[DFT (r2SCAN)] CoNbP [No. 62], (010) facet, 7.1 Å thick layer: mean distance to the nearest neighbour = 2.301 Å, distance between the film's outermost nuclei = 5.545 Å, shortest distance between two atoms = 2.167 Å
[HISS+SOC] TlCaI₃ [No. 11], 2D slab, 4-layer stack: electron affinity = 2.7 eV
[DFT-PBEsol] Cu₅Mg [No. 155], Nᵢ[0] defect, 24-atom supercell: density of states within about 0.4 eV of the Fermi level = 0.308 states/eV per atom
[MACE-MPA-0 (machine-learned potential)] LuCoH3 [Cmcm], (100) surface, 7.1 Å film: surface energy = 1.2 J/m²
[DFT (r2SCAN)] La₂LiSbO₆ [No. 14], (010) facet, 11.5 Å thick layer: calculated smallest direct gap = 2.990 eV
[hybrid DFT (HSE06)] Zn₂RuTi₃, slab model of the (101) surface, t_film ≈ 9 Å, surface ∥ parent {310}_cubic: work function = 3.8 eV
[DFT-PBEsol] Bi₂GaBa₇O₂ [No. 139], (001) facet, 14.4 Å thick layer: surface energy = 0.3 J/m²
[PET-OMAD-S (machine-learned potential)] Al₅In₂Sb₇ [No. 119], Si_Al defect (site 3 of 3), site fraction 1/10: substitution energy = 0.9 eV